When the (010) surface of TiSi39C40 (Cm) is calculated with r2SCAN, the surface energy is 2.9 J/m^2. We ran r²SCAN+rVV10 on a (103) slab of HZO (P-4m2) and found that its surface energy is 1.7 J/m^2. When a (001) slab of SnSi9 (P21) is calculated with r2SCAN, the surface energy is 1.3 J/m^2. When a (100) slab of AlCo8Fe7 (Pm-3m) is calculated with r2SCAN, the surface energy is 2.9 J/m^2. When a (010) slab of Ir7Rh3Ni2W4 (Pm) (spin polarization neglected) is calculated with r2SCAN, the surface energy is 2.7 J/m^2. When a (230) slab of AlFeNa2O4 (Pc) is calculated with r²SCAN+U (remark: may be polar), the surface energy is 1.3 J/m^2. When the (001) surface of LaCoSi3 (C2/m) (no spin) is calculated with r2SCAN, the surface energy is 1.1 J/m^2. When a (211) slab of cadmium tin phosphide chalcopyrite is calculated with r2SCAN, the surface energy is 0.7 J/m^2. We ran r2SCAN on the (20-1) surface of Hf8C3N4 (C2/m) and found that its surface energy is 1.9 J/m^2. When a (111) slab of Ga2V3N (P4132) is calculated with r2SCAN, the surface energy is 2.0 J/m^2. When the (221) surface of Nb2MoGe2 (P4/mbm) is calculated with r2SCAN, the surface energy is 1.6 J/m^2. We ran r²SCAN+rVV10 on a (100) slab of Ga12CrMg3As16 (I-43m) and found that its surface energy is 1.0 J/m^2.